Calculated properties

BaNdBi$_6$ (Fm$\bar{3}$m) by PBEsol, fully quasi-harmonic → full-QHA α$_V$/3 at 300 K (PBEsol) 28.2 ppm/K
ordered Hf$_{0.25}$Ti$_{0.75}$N (Pm$\bar{3}$m) by r2SCAN, for the best-conducting or the mean polarisation → first plasmon energy E$_p$ (best-conducting or mean polarisation) 2.77 eV
Cd2Ge3O8 (C2/m) by r2SCAN → heat of formation -1.69 eV per atom
YNiSn (P-62m) by r2SCAN → α$_{sol}$ (flat surface) 46 %, negative of the ratio of the real to the imaginary part of the permittivity at 633 nm 0.10, reflectance at 633 nm 57 %, T$_{vis}$ (daylight, 10 nm thick film) 29 %, reflectance difference between polarizations at 633 nm 2 points, ⟨ε$_2$^inter⟩ (λ = 800–2500 nm) 25.6